Computed values

- low-cristobalite SiO2(101) (single-silanol coverage: 4.9 nm⁻²), band of the Si-O stretch of OH bonded to Hf and Si (one mode per cell) at the reacting site before the step O-HfCl3* + H2 → O-HfHCl2* + HCl (earlier: HfCl4 binds at O-H and loses Cl as HCl), cell covering 1.6 square nanometres: HSE06-D3(BJ) (remark: not checked against measurements; less sure, as it couples to atoms that were held) IR intensity per cell with the field normal to the surface 36 km/mol